Simulation summary

InFeMo2O8 (P1) by PBE+U -> formation energy -1.95 eV per atom
WSeO6 (P4mm) by DFT-LDA -> formation energy -1.43 eV per atom